Sc-Co-Al compound Sc3CoAl5 in Amm2, No. 38, neutral Co interstitial (Co_i), 36-site supercell, all Δμ = 0 relative to the elemental phases; r2SCAN+rVV10; defect formation energy: 0.9 eV
BaCaGa2Si2 in P63/mmc, neutral Si-on-Ga antisite, 36-atom cell, from the pure elements; rev-vdW-DF2 (remark: doubtful: it includes the strain energy of another functional's geometry); defect formation energy: 0.2 eV
Ti-In-Ga compound Ti5InGa2 in I4/mcm, No. 140, neutral Ti-on-Ga antisite defect (Ti_Ga), 32-site supercell, all Δμ = 0 relative to the elemental phases; hybrid DFT (HSE06) (remark: doubtful: it includes the strain energy of another functional's geometry); defect formation energy: 1.2 eV
barium lanthanum oxide (BaLa2O4) in Cmcm, No. 63, neutral Ba interstitial (Ba_i), 28-site supercell, all Δμ = 0 relative to the elemental phases; DFT (PBEsol); defect formation energy: 4.6 eV
ordered Mg0.25Zn0.75Pd in P4/mmm, No. 123, neutral Pd-on-Mg antisite defect (Pd_Mg), 32-site supercell, all Δμ = 0 relative to the elemental phases; SevenNet-l3i5 (machine-learned potential); defect formation energy: 0.9 eV
ordered Hg0.75Zn0.25Se in I-42m, No. 121, neutral vacancy on the Se sublattice (V_Se), 32-site supercell, all Δμ = 0 relative to the elemental phases; PET-MAD-S 1.6+D3(BJ) (machine-learned potential); defect formation energy: 1.8 eV
Al4N3P in P3m1, No. 156, neutral vacancy on the N sublattice (V_N) (site 1 of 3), 32-site supercell, all Δμ = 0 relative to the elemental phases; DFT (r2SCAN); defect formation energy: 6.1 eV
Ta2Nb2MoP5 in P-6m2, neutral Ta interstitial, 30-atom cell, from the pure elements; r2SCAN+SOC (remark: doubtful: it includes the strain energy of another functional's geometry); defect formation energy: 7.1 eV